Computed values

compound & space group & functional & magnetic moment per atom [μB/atom] \\
\hline
Y₂CBr₂ & P3m1 & r²SCAN+rVV10 & 0.0 \\
K₃Ag₂Cu₂O₈ & P1̄ & r²SCAN & 0.1 \\
AsCl₂F & P2₁2₁2₁ & r²SCAN+rVV10 & 0.0 \\
Zr₃Co₅Al₃ & P3m1 & GGA-PBE & 0.0 \\
KSbCl₆ & R3̄ & GGA-PBE & 0.0 \\
LaIr₂Si₂ & P4/nmm & r²SCAN & 0.0 \\
KLi₂Bi & Fm3̄m & r²SCAN+rVV10 & 0.0 \\
YMn₃NiB & P6/mmm & r²SCAN & 1.6 \\
As₄O₄Cl₁₂ & I4̄ & r²SCAN+D4 & 0.0 \\
Ag₃CoCl₈ & P3̄ & r²SCAN+U & 0.0 \\
Rb₅Al₄F₁₇ & P4/mmm & r²SCAN & 0.0 \\
Ba₂RuP & P4/nmm & r²SCAN & 0.1 \\
GdBi2O4Br & P4/mmm & r²SCAN & 0.0 \\
MoAl4 & Cm & r²SCAN & 0.0 \\
UMnC₂ & Pnma & r²SCAN+rVV10 & 0.0 \\
UIr₂Si₂ & I4/mmm & r²SCAN & 0.0 \\
Ba4PbTe4S & R3m & r²SCAN+rVV10 & 0.0 \\
WReO₆ & Fm3̄m & GGA-PBE & 0.0 \\
C₁₂N₈S₂ & C2/m & r²SCAN+D4 & 0.0 \\
Zr₂Co & I4/mcm & r²SCAN & 0.0 \\
Tl₂ThCl₆ & P2₁/c & GGA-PBE & 0.0 \\
ThSi2-type uranium disilicide & - & GGA-PBE & 0.0 \\
YScSi3 & Pmmn & r²SCAN & 0.0 \\
BaBeTiO₄ & P6₃ & r²SCAN & 0.0 \\
MgCuAs & R3 & r²SCAN & 0.0 \\
Hf₅Si₃C & P6₃/mcm & r²SCAN & 0.0 \\
MgPb5 & I4/mcm & r²SCAN & 0.0 \\
PdAu₂O₄ & Immm & r²SCAN+rVV10 & 0.0 \\
Hf3Zr3N8 & R-3m & r²SCAN+rVV10 & 0.0 \\
Hg2MnF6 & P-31m & r²SCAN+U & 0.0 \\
(ClO₂)OsF₆ & Pmmn & r²SCAN+rVV10 & 0.0 \\
Mg₄H(BH₄)₇ & C2 & r²SCAN & 0.0 \\